Simulation summary

With r2SCAN+rVV10, we obtain for U₂NiSb₄ (P4̄m2) a mass per unit volume of 9.82 g cm⁻³.